Within PET-MAD corrected by r2SCAN, O3TaTl (space group Fd-3m, cubic) (temperature: 1200) is found to have a mean linear thermal expansion coefficient from 300 to 1200 K by molecular dynamics with a DFT-corrected potential of 8.6 ppm/°C, a thermal expansion anisotropy (max − min over the cell axes) from 300 K to 1200 K in MD with a DFT-corrected potential of 0.0 ppm/°C and a magnitude of the average coefficient of linear thermal expansion between 300 and 1200 K of 8.6 ppm/°C.

O5TaV (space group P4/n, tetragonal) (temperature: 1200) was studied in PET-MAD corrected by r2SCAN, where its mean linear thermal expansion coefficient from 300 to 1200 K by molecular dynamics with a DFT-corrected potential equals 1.7 ppm/°C, its thermal expansion anisotropy (max − min over the cell axes) from 300 K to 1200 K in MD with a DFT-corrected potential equals 6.6 ppm/°C and its magnitude of the average coefficient of linear thermal expansion between 300 and 1200 K equals 1.7 ppm/°C.

behierite (tantalum borate) (temperature: 1200) was studied in PET-MAD corrected by r2SCAN, by classical dynamics, where its mean linear thermal expansion coefficient from 300 to 1200 K by molecular dynamics with a DFT-corrected potential equals 6.3 ppm/°C.

AlPO4 (aluminum orthophosphate) (space group Cc, monoclinic) (temperature: 1200) was studied in PET-MAD corrected by r2SCAN, where its mean linear thermal expansion coefficient from 300 to 1200 K by molecular dynamics with a DFT-corrected potential equals 6.8 ppm/°C and its magnitude of the average coefficient of linear thermal expansion between 300 and 1200 K equals 6.8 ppm/°C.

Within PET-MAD corrected by r2SCAN, KTaO3 (space group Pm-3m) (temperature: 1200) is found to have a mean linear thermal expansion coefficient from 300 to 1200 K by molecular dynamics with a DFT-corrected potential of 8.4 ppm/°C, a thermal expansion anisotropy (max − min over the cell axes) from 300 K to 1200 K in MD with a DFT-corrected potential of 0.0 ppm/°C and a magnitude of the average coefficient of linear thermal expansion between 300 and 1200 K of 8.4 ppm/°C.

Within PET-MAD corrected by r2SCAN, LaO7Si2Y (space group C2, monoclinic) (temperature: 1200) is found to have a mean linear thermal expansion coefficient from 300 to 1200 K by molecular dynamics with a DFT-corrected potential of 4.8 ppm/°C, a thermal expansion anisotropy (max − min over the cell axes) from 300 K to 1200 K in MD with a DFT-corrected potential of 3.0 ppm/°C and a magnitude of the average coefficient of linear thermal expansion between 300 and 1200 K of 4.8 ppm/°C.

Within PET-MAD corrected by r2SCAN, β-boric oxide (space group Cmc2_1, orthorhombic) (temperature: 1200) is found to have a mean linear thermal expansion coefficient from 300 to 1200 K by molecular dynamics with a DFT-corrected potential of 9.4 ppm/°C, a thermal expansion anisotropy (max − min over the cell axes) from 300 K to 1200 K in MD with a DFT-corrected potential of 6.0 ppm/°C and a magnitude of the average coefficient of linear thermal expansion between 300 and 1200 K of 9.4 ppm/°C.

Within PET-MAD corrected by r2SCAN, quartz-type boron phosphate is found to have a mean linear thermal expansion coefficient from 300 to 1200 K by molecular dynamics with a DFT-corrected potential of 12.7 ppm/°C, a magnitude of the average coefficient of linear thermal expansion between 300 and 1200 K of 12.7 ppm/°C and a thermal expansion anisotropy (max − min over the cell axes) from 300 K to 1200 K in MD with a DFT-corrected potential of 8.6 ppm/°C.

CuNdO8W2 (space group P-1, triclinic) was studied in PET-OMat corrected by r2SCAN, by classical dynamics, where its mean linear thermal expansion coefficient from 300 to 1200 K by molecular dynamics with a DFT-corrected potential equals 7.8 ppm/°C.

Ba3Hf2O12Ta2 (space group P-4m2, tetragonal) (temperature: 1200) was studied in PET-MAD corrected by r2SCAN, where its mean linear thermal expansion coefficient from 300 to 1200 K by molecular dynamics with a DFT-corrected potential equals 7.8 ppm/°C, its thermal expansion anisotropy (max − min over the cell axes) from 300 K to 1200 K in MD with a DFT-corrected potential equals 1.4 ppm/°C and its magnitude of the average coefficient of linear thermal expansion between 300 and 1200 K equals 7.8 ppm/°C.